First-principles data

* monoclinic YOF (P21/c), C at the O position: HSE06 (remark: further charges may be stable) transition level above valence band (+4/+2) 2.44 eV, transition level below conduction band (+4/+2) 4.22 eV, transition level above valence band (+2/+1) 2.85 eV, transition level below conduction band (+2/+1) 3.81 eV, transition level above valence band (+1/0) 3.23 eV, transition level below conduction band (+1/0) 3.43 eV
* tetragonal NbLaO4, Ti at the Nb position: r2SCAN with HSE06 band edges (remark: further charges may be stable) transition level above valence band (+2/+1) 0.73 eV, transition level below conduction band (+2/+1) 5.05 eV
* β-Si3N4, Au at the Si position: r2SCAN with HSE06 band edges transition level above valence band (-2/-3) 3.38 eV, transition level below conduction band (-2/-3) 2.39 eV
* rhombohedral BiSiTe3 (R-3), H in an interstitial position: DD-RSH-CAM transition level above valence band (+1/-1) 0.48 eV, transition level below conduction band (+1/-1) 0.75 eV
* Rb2TbScTe4 (P2/m), Tb vacancy: r2SCAN+rVV10 with HSE06 band edges (remark: further charges may be stable; 4f levels left out) transition level above valence band (+1/-2) 0.64 eV, transition level below conduction band (+1/-2) 1.08 eV, transition level above valence band (-2/-3) 0.99 eV, transition level below conduction band (-2/-3) 0.72 eV
* GaAlN2 (I-42d), N vacancy: r2SCAN with HSE06 band edges transition level above valence band (0/-1) 3.92 eV, transition level below conduction band (0/-1) 0.31 eV
* zincospiroffite (Zn2Te3O8), Sb at the Te position, 8f site, fractional coordinates 0.14, 0.2, 0.05: DD-RSH-CAM transition level above valence band (+1/-1) 2.41 eV, transition level below conduction band (+1/-1) 3.48 eV
* orthorhombic Hg2MgSe3 (Imm2), Hg vacancy: r2SCAN+rVV10 with HSE06 band edges (remark: further charges may be stable) transition level above valence band (+2/0) 0.27 eV, transition level below conduction band (+2/0) 0.70 eV, transition level above valence band (0/-2) 0.46 eV, transition level below conduction band (0/-2) 0.51 eV
* triclinic Ca4P6O19 (P-1), C at the O position, Wyckoff 2i, at 0.39 0.73 0.72 in direct coordinates: r2SCAN with HSE06 band edges transition level above valence band (+2/+1) 2.25 eV, transition level below conduction band (+2/+1) 5.18 eV, transition level above valence band (+1/0) 2.64 eV, transition level below conduction band (+1/0) 4.80 eV, transition level above valence band (0/-1) 2.98 eV, transition level below conduction band (0/-1) 4.46 eV
* monoclinic C18H18Br2N2 (P21/c), N vacancy: r2SCAN+rVV10 with HSE06 band edges (remark: Its formation energy is below zero at every Fermi level, so either the crystal takes up this defect in bulk, or a competing phase that would limit it isn't listed) transition level above valence band (+1/0) 1.01 eV, transition level below conduction band (+1/0) 3.14 eV, transition level above valence band (0/-1) 4.06 eV, transition level below conduction band (0/-1) 0.10 eV
* rhombohedral InCdSbTe (R3m), Li at the Cd position: DD-RSH-CAM transition level above valence band (0/-1) 0.03 eV, transition level below conduction band (0/-1) 0.95 eV
* alpha-quartz SiO2 (P3221), Mg on Si's site: HSE06 (remark: the host may rearrange around Mg_Si(+1); a lower state of Mg_Si(+1) may be missing; the host may rearrange around Mg_Si(0)) transition level above valence band (+1/0) 1.17 eV, transition level below conduction band (+1/0) 6.62 eV